Calculated properties

With WC, we obtain for NbGa11Se18 (No. 1) a calculated highest occupied to lowest unoccupied eigenvalue gap of 0.240 eV.
Calculations on Mn2HfWO8 (No. 65) with PET-OMat-S (machine-learned potential) (remark: not the ground state) yield a K0 of 139 GPa.
Calculations on the neutral O interstitial (O_i) in Cd6Se5Te (No. 25) (24-atom cell) with optB86b-vdW yield a calculated maximum bandgap in the neighbourhood of the Fermi energy of 0.247 eV and a calculated highest occupied to lowest unoccupied eigenvalue gap of 0.247 eV.
Calculations on a neutral missing Sr atom (v_Sr) in Sr2IrPt3Al4 (No. 115) (30-atom cell) with r²SCAN+SOC yield a density of electronic states g(E) within roughly 0.4 eV on either side of the Fermi level of 0.375 states/eV per atom.
Calculations on a film with its surfaces parallel to the (110) planes of PtAl (about 9 Å thick) with LDA yield a density of electronic states g(E) within roughly 0.2 eV on either side of the Fermi level of 0.394 states/eV per atom.
With LDA, we obtain for As incorporated on the S sublattice (As_S) (next to 3 Cd) in PbCd3S4 (No. 6) (1 in 16) (remark: doubtful) a M_tot per cell of 0.000 μ_B and a largest atomic spin magnetic moment of 0.000 μ_B.
Calculations on Ni substituting for Ir in IrPdGe (P4/nmm) (1 in 8) with PBEsol yield a ΔE_sub of -0.87 eV.
With PBEsol, we obtain for a (001) film of Ni4S (about 10 Å thick, with Pd for the outermost Ni) an E_vac − EF of 4.61 eV.